| crystal | space group | case | expt. | method | result |
|---|---|---|---|---|---|
| rhombohedral LiBiO3 | R-3c, No. 167 | - | LiBiO3 (Pccn): optical gap 1.8 eV (diffuse reflectance) | GGA-PBEsol | calculated E_gap 0.71 eV |
| KAgSb2S4 | C2 | (100) surface, 10.2 Å film | - | PBE+D4 | electron affinity 3.60 eV |
| trigonal Cd4Hg2SeS5 | P3m1, No. 156 | - | - | GGA-PBE | E_mix (ref. Cd2HgS3 and Cd2HgSe3, both P3m1) 8.492 meV/atom |
| rhombohedral Mg2TiSiO6 | R3, No. 146 | Mg_{Ti}[0] center, periodic cell with 40 atoms | - | GGA-PBEsol | total spin magnetic moment of the cell 1.999 μ_B; highest spin magnetic moment among all atomic sites 0.201 μ_B |